{"compound": "Ca4Bi2O9", "space_group": "#165", "method": "r²SCAN+rVV10", "magnetic moment per atom [μB/atom]": 0.00}
{"compound": "LiPmTe2", "space_group": "#166", "method": "HSE", "ΔH_f [eV per atom]": -1.53}
{"compound": "Ba2CoO3", "space_group": "#71", "method": "r²SCAN+rVV10, with HSE06's ε∞", "highest Γ-point phonon frequency including LO–TO splitting [cm-1]": 643, "combined spectral width of the hyperbolic regions [cm-1]": 435}
{"compound": "Sc4TaRu5", "space_group": "#166", "method": "r²SCAN", "ΔH_f [eV per atom]": -0.64}
{"compound": "Sc4C3", "space_group": "I-43d", "method": "HSE", "theoretical band gap [eV]": 1.03}
{"compound": "Ag2Ga2TeS3", "space_group": "C2", "method": "r²SCAN's bands fitted to HSE06's (with spin-orbit coupling)", "HSE06+SOC band gap of the bands used [eV]": 1.86}
{"compound": "Tl2Sb3Te6", "space_group": "#166", "method": "r²SCAN+rVV10", "bulk modulus B_0 [GPa]": 35}
{"compound": "wurtzite-stannite Cu2HgSiS4", "method": "r²SCAN+rVV10", "theoretical density [g cm⁻³]": 5.30, "E_compound − E_competing phases [meV/atom]": -5, "cohesive energy of the solid [eV per atom]": 3.76, "expt.": "density = 5.218 g/cm³ (wurtz-stannite, 300 K, X-ray)"}
{"compound": "Bi2SbSe4", "space_group": "#12", "system": "(2 0 -1) surface plane", "method": "r²SCAN+rVV10", "E_vac − E_F [eV]": 4.00}
{"compound": "Al3BN4", "space_group": "#8", "method": "r²SCAN", "ion-clamped dielectric constant": 4.46, "wavenumber of the lowest optical phonon at the Γ point [cm-1]": -141, "highest Γ-point phonon frequency including LO–TO splitting [cm-1]": 1022}
{"compound": "Ba2GdRuO6", "space_group": "Fm-3m", "method": "r²SCAN", "average volume per atom [Å³/atom]": 14.8}
{"compound": "CuAu-I ordered In0.5Ga0.5As", "space_group": "#115", "method": "Boltzmann equation in r²SCAN", "relative coherence contribution to the lattice thermal conductivity at 300 K (BTE, r2SCAN) [%]": 0.24, "ratio of the largest to the smallest principal lattice thermal conductivity at 300 K calculated with r2SCAN": 1.15, "minimum over directions of the r2SCAN lattice thermal conductivity (LTC) at 300 K [W m-1 K-1]": 19.32, "mean relative phonon linewidth at 300 K (r2SCAN) [%]": 0.8, "directionally averaged lattice thermal conductivity κ_L at 300 K from the r2SCAN phonon BTE [W m-1 K-1]": 21.21, "expt.": "In0.5Ga0.5As (alloy, F-43m): thermal conductivity = 0.05 W/(cm K) (polycrystal, lattice part, minimum of the alloy series)"}